crystal; space group; system; theory; remark; highest phonon wavenumber at q = 0 (without LO–TO splitting) [cm^-1]
Sn2SiS2Se4; No. 156; at 2 GPa; PET-OMat-S+D3(BJ) (machine-learned potential); without LO-TO splitting; 443
CaOBr; C2/m; -; PET-MAD-S 1.6 (machine-learned potential); without LO-TO splitting; 829
Pb3Hf2TiO9; No. 156; -; MACE-MPA-0 (machine-learned potential); without LO-TO splitting; 763
In4PN2Sb; Pm; -; r2SCAN; without LO-TO splitting; 496
Cu2S; No. 224; -; PET-MAD-S 1.6 (machine-learned potential); without LO-TO splitting; 426
Ta4VN5; No. 187; -; PBEsol; without LO-TO splitting; 642
CuSbS; No. 31; -; r2SCAN; without LO-TO splitting; 307
LuGaO3; No. 167; -; r2SCAN; without LO-TO splitting; 731